Simulation summary

Cs₂NaLaBr₆ (I4/m, #87) | HSEsol | net moment: 0.00 μB per atom
Rb₂Se (P6̄2m, #189) | DD-RSH-CAM with spin-orbit coupling | theoretical excess of the least direct gap over the band gap by DD-RSH-CAM: 0.00 eV
CuBeGaSe3 (Cm) | HSE06 | theoretical least direct gap: 1.79 eV | density: 5.16 g/cm³ | energy above competing phases: 28 meV/atom
LiLuGe2O6 (P-31c) | HSE06 | theoretical least direct gap: 6.16 eV
B₁₂Bi (R3̄m, #166), without spin polarization | r2SCAN+rVV10 | energy of formation: 0.11 eV per atom
Y3Bi4O8Cl5 (P4mm) | r2SCAN+rVV10 | net moment: 0.00 μB per atom
Mn₅Co₈Al₃ (Pm3̄m, #221) | r2SCAN | density: 7.56 g/cm³ | cohesive energy: 4.34 eV/atom | states at Fermi level: 0.47 per eV per atom
Pb₂S₃ (Pnma, #62) | r2SCAN+rVV10 | theoretical band gap: 0.30 eV
CrAsO4 (I41md) | HSE06 | band gap by HSE06: 2.10 eV
K6AsI3 (R-3) | PBE | volume: 55.2 Å³ per atom
Li₃Cr₃V₄O₁₀ (C2/m, #12) | r2SCAN+U | largest atomic moment: 2.42 μB | magnetisation: 0.19 T | lead of parallel spins over the best other order: -210 meV per magnetic atom
karrooite (MgTi2O5) (Cmcm) | r2SCAN | net moment: 0.00 μB per atom
Cs₄PdSn₄ (P3, #143) | r2SCAN | net moment: 0.00 μB per atom
Cs3CrSe3 (P63/mcm) | PBE | largest atomic moment: 2.80 μB | magnetisation: 0.00 T | lead of parallel spins over the best other order: -49 meV per magnetic atom
LiIr₂Sb (Fm3̄m, #225) | r2SCAN | density: 14.61 g/cm³ | energy above competing phases: 96 meV/atom | cohesive energy: 4.86 eV/atom | states at Fermi level: 0.48 per eV per atom
Mn₂OF₂ (C2/c, #15) | r2SCAN+U | net moment: 0.00 μB per atom